Simulation summary

## Au3Cu5 [Cmmm], neutral vacancy on the Cu sublattice (site 1 of 3), 32-atom cell, Cu-rich
HSE06 results
remark: doubtful: it includes the strain energy of another functional's geometry
formation energy E_f: 0.94 eV

## SrLaCuSe3 [P21/m], (010) surface, 4.1 Å film
HSE06 results
conduction band minimum below the vacuum level: 2.76 eV

## Ag4Hg2SiGeS2Te6 [Cm]
PBEsol results
atomic volume: 28.4 Å³/atom

## Ga2Al3N3P2 [R3m]
r²SCAN+D3(BJ)-ATM results
mean density of states in a window of roughly ±0.4 eV centred on E_F: 0.059 states/eV per atom

## CdHgZn2Se4 [Pm], neutral Se vacancy (next to 2 Cd, 1 Hg and 1 Zn), 32-atom cell, from the pure elements
r²SCAN+D4+SOC results
remark: doubtful: it includes the strain energy of another functional's geometry
formation energy E_f: 1.76 eV

## Hf3V2S10 [C2/m], sheet, 2 layers
rVV10 results
total magnetic moment per atom: 0.13 μ_B/atom

## GeCr2VSe6 [R3], Al replacing Ge, 1 in 4
PBEsol+DMFT results
maximum dynamically screened moment of a d shell in the paramagnetic state: 3.277 Bohr magnetons
largest instantaneous d-electron local moment: 3.498 Bohr magnetons

## SrFeO6I [P312]
HSE06 results
remark: not the ground state; doubtful
directionally averaged hole effective mass (harmonic mean): 4.335 m_0

## SrTiSn3 [P63/mmc], (11-20) surface, 10.4 Å film
HSE06 results
E_vac − E_F: 4.12 eV

## Cu2Al3 [P-3m1], As substituting for Cu, 1 in 12
PBEsol results
mean density of states in a window of roughly ±0.4 eV centred on E_F: 0.283 states/eV per atom

## CaCuO2 [P4/mmm], Te substituting for Cu, 1 in 8
r²SCAN+SOC results
mean density of states in a window of roughly ±0.4 eV centred on E_F: 0.133 states/eV per atom

## TiV2N [P4/nmm]
r²SCAN+D3(BJ)-ATM results
computed bandgap energy: 0.00 eV

## Zr2TaFe(110) surface [P4mm], 8.8 Å film
HSE06 results
remark: doubtful
E_vac − E_F: 3.98 eV

## PtAgCuAl9 [P4mm], neutral interstitial C, 48-atom cell, from the pure elements
N12 results
remark: doubtful: it includes the strain energy of another functional's geometry
formation energy E_f: 1.42 eV

## Hg6Zn3Cd3Se4Te8 [C2]
r2SCAN results
average nearest-neighbor distance around Zn (CN = 4): 2.574 angstrom
average nearest-neighbor distance around Cd (CN = 4): 2.765 angstrom

## La5P4S [I4/mmm]
HSE06 results
computed bandgap energy: 0.00 eV

## V3Mo [Fm-3m]
HSE06 results
remark: doubtful: it includes the strain energy of another functional's geometry
ΔH_f: -0.06 eV/atom

## Cs4CrTe4 [I-42m]
PBEsol results
wavenumber of the lowest-lying optical phonon at the Brillouin zone centre (negative if imaginary): 28.77 cm⁻¹

## Magnéli phase Ti5O9
r2SCAN results
mean density of states in a window of roughly ±0.4 eV centred on E_F: 0.425 states/eV per atom
degree of spin polarisation around E_F: 59.74 %
maximum local spin moment: 0.459 Bohr magnetons

## Ga2Al [P4/mmm], In replacing Ga, 1 in 36
SG4 results
mean density of states in a window of roughly ±0.4 eV centred on E_F: 0.394 states/eV per atom

## Ti3Cu2Al4 [C2/m], (010) surface, 8.5 Å film
HISS results
computed bandgap energy: 0.00 eV

## YIn3Te4 [R-3m], neutral vacancy on the Y sublattice, 32-atom cell
PBEsol results
mean density of states in a window of roughly ±0.4 eV centred on E_F: 0.357 states/eV per atom

## InAlS3, Se replacing S (site 1 of 3) in a sheet, 1 in 24
HISS results
ionization potential (IP): 7.83 eV

## BiSF [P63mc]
r2SCAN results
ΔH_f: -1.35 eV/atom